Computed values

* orthorhombic TiSi2 in Fddd, C54 phase, lattice parameters b < a < c, loaded normal to the (001) planes, cell laterally clamped: DFT (r2SCAN) (remark: past the first instability in r2SCAN) volume change (at 12% tensile strain) 12.0 %, volume change (at 15% tensile strain) 15.0 %, volume change (at 18% tensile strain) 18.0 %, volume change (at 21% tensile strain) 21.0 %, volume change (at 24% tensile strain) 24.0 %, volume change (at 27% tensile strain) 27.0 %
* SiI3OCH(CH2N(CH3)2)(CH3) adsorbed on Si-terminated NiSi2(111): rev-vdW-DF2 shortest bond from adsorbate N to surface Si 2.17 Å, C-C bond length within the adsorbate 1.52 Å, longest C-N bond length within the adsorbate 1.50 Å, C-O bond length within the adsorbate 1.45 Å, O-Si bond length within the adsorbate 1.63 Å, longest Si-I bond length within the adsorbate 2.47 Å
* gas-phase reaction Ga(NEtMe)3 + H2S → Ga(NEtMe)2(SH) + HNEtMe: transition-state theory on CCSD(T)//PBE0-D3(BJ) (remark: not checked against measurements; the reactants first form a complex; the barrier from the reactants' complex may be much higher) log10 of the rate per molecule in s⁻¹ under 100 Pa of the co-reactant (200 °C) 1.6, log10 of the rate per molecule in s⁻¹ under 100 Pa of the co-reactant (300 °C) 1.6, log10 of the rate per molecule in s⁻¹ under 100 Pa of the co-reactant (400 °C) 1.6
* O_i defect in amorphous In-Ga-Zn oxide, cation ratio In:Ga:Zn = 3:1:1, at a site where it rests at charge 0 as a peroxide ion, with O bonded to In at 2.16 Å, In at 2.26 Å, In at 2.42 Å, and O bonded to In at 2.23 Å, In at 2.30 Å, In at 2.35 Å, Fermi level at the conduction band minimum, against ½O2: hybrid DFT (HSE06) (remark: a learned potential made the glass; not checked against measurements, and a related check on crystals missed; a single hole may be bound too weakly; one site in one model) formation energy (charge -1) 0.69 eV
* interstitial hydrogen near the interface of a pseudomorphic Si0.5Ge0.5 layer on Si(001), 8.1 Å into the Si0.5Ge0.5 from interface 1, bonded to 1 Ge + 1 Si at charge +1, bonded to 1 Si at charge -1, Fermi level at the VBM of Si0.5Ge0.5, against H2 molecules: DFT (r2SCAN) (remark: one site in one model; not checked against measurements) formation energy (charge +1) 1.50 eV, formation energy (charge 0) 1.81 eV, formation energy (charge -1) 1.62 eV
* bare (111) face of copper, reaction [C4H9S]* + Hf(MeCp)2Me(OMe) → Me* + [C4H9S]Hf(MeCp)2(OMe)* (Hf(MeCp)2Me(OMe) = methoxo(methyl)bis(methylcyclopentadienyl)hafnium) at a full inhibitor layer of butanethiol (bound by BuSH → C4H9S* + ½ H2; 6.1 per nm²), simulation cell cross-section 1.48 nm²: r²SCAN+rVV10 (remark: not checked against measurements; a higher saddle may lie on the way; an inhibitor lifts off the surface, over an unknown barrier; includes a rearrangement of the surface; the top may be a constrained point on the way into the layer) transition-state energy (relative to the separated reactants) 2.04 eV
* Y_Hf–V_O pair at the 180° domain wall lying in the (010) plane of the polar o-phase (Pca2₁) of HfO2, sign change of the tetragonal order parameter at a locally Pbca wall, polar sheets in register, charge +1 defect at (x, y, z) = (0, 0, 0) and (-0.25, -0.25, -0.25) of the nonpolar parent cell, 3-fold O site, one such defect every 53 Å² of wall, O crosses the metal plane during wall migration: r²SCAN+rVV10 (remark: not checked against measurements) barrier for the same area of wall without the defect 0.826 eV
* amorphous SiO2 with 4.1 OH per nm², reaction O-H* + Zr(NMe2)4 → O-Zr(NMe2)3* + HNMe2 (Zr(NMe2)4 = tetrakis(dimethylamido)zirconium) at a full inhibitor layer of bis(dimethylamino)dimethylsilane (bound by SiMe2(NMe2)2 + H* → SiC4H12N* + C2H7N; 2.1 per nm²), 1.45 nm² cell, gas at 10 Pa: transition-state theory on rev-vdW-DF2//r²SCAN+rVV10 (remark: not checked against measurements; one patch of a glass that a learned potential made; the slab has a lower form; with estimated vibrations) Arrhenius activation energy of the reaction from the adsorbed state (250 °C) 0.68 eV, log10 of the rate constant of the reaction from the adsorbed state in s⁻¹ (250 °C) 3.5, log10 of the reverse rate constant in s⁻¹ (250 °C) 4.7, log10 of the reaction probability per collision (250 °C) -10.4
* interstitial-type O defect near the boundary of non-crystalline HfO2 on non-crystalline In3GaZn2O8, 0.4 Å into the amorphous In3GaZn2O8 from interface 1, bonded to 1 Hf + 1 O + 2 Zn at charge 0, bonded to 2 In + 2 Zn at charge -2: TASK (remark: one site in one model; a metastable level in HSE06; the glass itself may hold the carrier; not converged with the cell's size; the same calculation in HSE06 missed its lab check) transition level above valence band of amorphous In3GaZn2O8 (0/-1) 0.78 eV, transition level above valence band of amorphous In3GaZn2O8 (-1/-2) 0.13 eV
* Rh interstitial in a-HfSiO4, electron chemical potential at midgap: r²SCAN+rVV10 on r²SCAN geometries (remark: not checked against measurements; a learned potential made the glass) most stable charge state 1 e
* the reaction Co(Me-amd)2(g) + SiHCl3(g) → CoSi(s) + 2 CH3NCNCH3(g) + C2H4(g) + 3 HCl(g), Me-amd: N,N'-dimethylacetamidinate: ωB97M-V with measured sublimation enthalpies and rev-vdW-DF2's formation energy of the solid (remark: this method missed its lab check) reaction enthalpy at 298 K 3.51 eV
* decomposition of adsorbed SiH2N(C(CH3)(NCH3))(CH3) to adsorbed SiHN(C(CH3)(NCH3))(CH3) and adsorbed H over the Ni/Si-terminated (111) surface of NiSi: harmonic transition-state theory on RPBE//rev-vdW-DF2 (remark: the barrier may be too low, as DFT didn't follow the whole path) log10 of the forward rate constant in s⁻¹ (200 °C) 9.3, log10 of the forward rate constant in s⁻¹ (300 °C) 10.2, log10 of the forward rate constant in s⁻¹ (400 °C) 10.8
* Si3≡C• dangling bond near the SiO2/4H-SiC polar-face interfaces, model 4, 0.8 Å into the 4H-SiC from interface 2, the C face, (000-1), of 4H-SiC against SiO2, total charge 0, reaction: C• + H2 → C-H + H: hybrid DFT (HSE06) (remark: one path at one site in one model; this method missed its lab check) energy of the initial state relative to the neutral dangling bond alone and H2 in the gas 0.26 eV, energy of the transition state relative to the neutral dangling bond alone and H2 in the gas 0.65 eV, energy of the final state relative to the neutral dangling bond alone and H2 in the gas 0.29 eV, reaction energy from separated reactants to separated products 0.10 eV
* Nb on W's site in free-standing monolayer WSe2 (2H) under 2% biaxial tension: hybrid DFT (HSE06) (remark: such sites, shapes and spins missed their lab check) distance from the Nb atom to its nearest neighbour, Se (charge +1) 2.58 Å, Bader charge of the Nb atom (charge +1) 1.54 e, net spin moment (charge 0) 1 μB, distance from the Nb atom to its nearest neighbour, Se (charge 0) 2.56 Å, Bader charge of the Nb atom (charge 0) 1.53 e, net spin moment (charge -1) 0.0 μB
* clean Si(001)-2×1, with one Sb atom in the nearest like top site that isn't bonded to the site, reaction SiH4(g) → SiH3* + H* (dissociative adsorption) at the two atoms of one dimer (bare Si and bare Si), 2.36 nm² cell: transition-state theory on RPBE//r²SCAN+rVV10 (remark: r2SCAN+rVV10 missed its lab check on barriers) log10 of the rate of crossing the barrier in s⁻¹ (from the gas at 1 Torr, per free site, 400 °C) -0.2, log10 of the rate of crossing the barrier in s⁻¹ (from the gas at 1 Torr, per free site, 600 °C) 0.6, log10 of the rate of crossing the barrier in s⁻¹ (from the gas at 1 Torr, per free site, 800 °C) 1.1, log10 of the rate of crossing the barrier in s⁻¹ (from the gas at 1 Torr, per free site, 1000 °C) 1.5
* Sn single atom on suspended monolayer h-BN containing a four-atom vacancy cluster (B + 3 nearest neighbours): RPBE on r²SCAN+rVV10 geometries (remark: the same calculation in r2SCAN+rVV10 missed its lab check) binding energy (at its deepest site, against the free atom, positive if bound) 0.67 eV, energy relative to the free atom (at the transition state for passing through) 1.20 eV, energy relative to an adatom on the pristine sheet (at its deepest site) -0.63 eV, energy relative to an adatom on the pristine sheet (at the transition state for passing through) 1.24 eV